Calculated properties

Calculations on AlClI<sub>2</sub> on the Al-terminated (100) surface of NiAl with rev-vdW-DF2 (remark: some starts fell apart, so it may be short-lived) yield a shortest bond from adsorbate Al to surface Al of 2.54 Å, a shortest bond from adsorbate I to surface Al of 2.73 Å, a Al-Cl bond length within the adsorbate of 2.13 Å and a Al-I bond length within the adsorbate of 2.77 Å. Calculations on Al(EtCp) adsorbed on Al-terminated Ni2Al3(10-11) with rev-vdW-DF2 yield a shortest bond from adsorbate Al to surface Al of 2.69 Å, a longest C-C bond length within the adsorbate of 1.53 Å and a longest Al-C bond length within the adsorbate of 2.38 Å. With rev-vdW-DF2, we obtain for Al(N(CH3)2)3 adsorbed on Al-terminated RuAl(100) precovered with 1.9 chd per nm² (1.61 nm² cell, chd: 1,3-cyclohexadiene) a shortest bond from adsorbate Al to surface Al of 2.70 Å, a shortest bond from adsorbate Al to surface Ru of 2.72 Å, a shortest bond from adsorbate N to surface Al of 1.99 Å, a longest Al-N bond length within the adsorbate of 1.99 Å and a longest C-N bond length within the adsorbate of 1.47 Å. Calculations on Al(C<sub>2</sub>H<sub>5</sub>)<sub>2</sub>(CH<sub>3</sub>O)* on Al-terminated D0₂₃ (tI16) ZrAl<sub>3</sub>(110) with rev-vdW-DF2 (remark: some starts fell apart, so it may be short-lived) yield a shortest bond from adsorbate Al to surface Al of 2.79 Å, a shortest bond from adsorbate Al to surface Zr of 2.87 Å, a shortest bond from adsorbate C to surface Al of 2.11 Å, a shortest bond from adsorbate O to surface Al of 1.90 Å, a longest Al-C bond length within the adsorbate of 2.51 Å and a longest C-C bond length within the adsorbate of 1.54 Å.